Simulation summary

We ran MACE-MPA-0 (machine-learned potential) on ordered Cd0.625Hg0.375Se0.5Te0.5 (R3m) and found that its bulk modulus is 36 GPa.

In experiments on TiO2 (rutile, P42/mnm), the highest zone-centre phonon is 826 cm⁻¹ (B2g, highest Raman-active mode). When baddeleyite-type TiO2 is calculated with DFT (PBEsol) (remark: without LO-TO splitting), the highest zone-center phonon frequency is 779 cm⁻¹.